Calculations on the (11$\bar{2}$0) surface plane of MgZnO$_2$ (space group #156) (8.2 Å film) with r2SCAN yield a surface energy of 1.3 J/m².

With PW91, we obtain for the (110) surface plane of AlCu (space group #123) (11.8 Å film) (remark: doubtful: it includes the strain energy of another functional's geometry) a surface energy of 1.0 J/m².

Calculations on the (11$\bar{2}$0) surface plane of In$_2$Ga$_2$PAs$_3$ (space group #160) (4.1 Å film) with LDA yield an electron affinity of 3.9 eV.

Calculations on α-SnO (space group P4/nmm) with r2SCAN yield a density of states within about 0.4 eV of the Fermi level of 0.039 states/eV per atom.

With PET-MAD-S 1.6 (machine-learned potential), we obtain for the (100) surface plane of rutile germanium dioxide (8.9 Å film) a surface energy of 1.2 J/m².

With LDA, we obtain for a neutral Si-site vacancy (VSi) (next to 4 Si) in Si$_4$Ge$_3$Sn (space group #156) (32-atom cell) a density of states within about 0.4 eV of the Fermi level of 0.183 states/eV per atom.

With PET-OMat-S (machine-learned potential), we obtain for CdZnSe2 (space group Pmc21) a bulk modulus of 50 GPa.

Calculations on the (110) surface of Cd3Se2Te (space group Cmc21) (4.3 Å film) with PBEsol yield an ionization energy of 5.8 eV.

Calculations on Nb$_6$InSn (space group #200) with PBEsol yield a lattice constant a of 5.252 Å.

Calculations on the (11$\bar{2}$0) surface plane of B$_2$NP (space group #160) (4.3 Å film) with PET-MAD-S 1.6 (machine-learned potential) yield a surface energy of 1.0 J/m².

With PBEsol, we obtain for the (100) surface of β-GaAlO3 (space group C2/m) (6.0 Å film) an ionization energy of 7.2 eV.

Calculations on a 2D slab of NbSSe (space group #164) (1 layer) with LDA yield a density of states within about 0.2 eV of the Fermi level of 0.911 states/eV per atom.

Calculations on the (110) surface of Sn (space group Fm-3m) (8.4 Å film) with r2SCAN yield a density of states within about 0.2 eV of the Fermi level of 0.613 states/eV per atom.

With r²SCAN+rVV10, we obtain for the (111) surface plane of L12 Pt$_3$Cd (11.5 Å film) a work function of 5.1 eV.

With PBE0@PBE, we obtain for a 2D slab of SnPS$_3$ (space group #148) (1 layer) a calculated band gap of 3.0 eV.

With PET-OMAD-S+D3(BJ) (machine-learned potential), we obtain for a neutral Cu interstitial in AgCu7O4 (space group P2/m) (24-atom cell, from the pure elements) a formation energy of 1.1 eV.

Calculations on N substituting for O (site 2 of 4) in HfZrO4 (space group P21) (12.5% N) with mBJ yield a net spin moment of the cell of 1 μB and a largest spin moment on one atom of 0.566 μB.

With LDA, we obtain for hexagonal WC (space group P-6m2) a density of states within about 0.4 eV of the Fermi level of 0.158 states/eV per atom.

Calculations on the (11-20) surface of LaLuO3 (space group P3m1) (7.5 Å film) with PBE yield a calculated band gap of 2.8 eV. When bulk LaLuO3 (perovskite, Pnma) is measured, the optical gap is 5.6 eV.

With PBE+D3(BJ), we obtain for Na$_4$Li$_2$CdBr$_8$ (space group #139) a calculated band gap of 3.4 eV.

With PET-OMat-S (machine-learned potential), we obtain for Ca$_2$Br$_3$Cl (space group #6) a volume of 33 Å³ per atom.

Calculations on B20 PtAl with r2SCAN yield a lattice constant a of 4.878 Å. As measured, it has a = 4.866 Å (FeSi type).

Calculations on Ge$_3$Si$_3$SeN$_7$ (space group #1) (middle pair) with RPBE yield a calculated widest gap near the Fermi level of 0.680 eV and a calculated gap between filled and empty levels of 0.000 eV.

With r2SCAN, we obtain for a 2D slab of Na$_2$ReI$_6$ an electron affinity of 4.9 eV.

Calculations on the (100) surface plane of Ge$_4$S$_3$Se$_5$ (space group #5) (10.2 Å film) with PET-OMat-S (machine-learned potential) yield a surface energy of 0.3 J/m².

With PBE, we obtain for a neutral Mg-site vacancy (VMg) in MgAl$_2$ (space group #227) (48-atom cell) a density of states within about 0.4 eV of the Fermi level of 0.421 states/eV per atom.

Calculations on a neutral Li interstitial in Cd5ZnS3Se3 (space group P3m1) (48-atom cell, from the pure elements) with r2SCAN yield a formation energy of -0.2 eV.

With r²SCAN+D3(BJ), we obtain for a 2D slab of In$_3$Ga$_3$S$_2$Se$_4$ (space group #8) (2 layers) (remark: doubtful) an ionization energy of 6.0 eV.

With vdW-DF-C09, we obtain for a sheet of rhombohedral graphite (C) (space group R-3m) (1 layer) a cleavage energy of 0.9 J/m².

With PBEsol, we obtain for a Bi substitutional on Sn (BiSn) (site 1 of 2) in K$_2$SnGeSb$_2$ (space group #156) (1 in 8) (remark: doubtful: the moment doesn't fit the electron count, so bands are partly filled on this k-mesh) a net spin moment of the cell of 0.704 μB and a largest spin moment on one atom of 0.042 μB.

Calculations on the (001) surface plane of rock-salt rubidium fluoride (17.2 Å film) with AM05 yield an ionization energy of 5.3 eV.

Calculations on InAlPSb (space group #156) with PET-MAD-S 1.6 (machine-learned potential) yield a lowest optical phonon at the zone centre (negative if imaginary) of 54.97 cm⁻¹.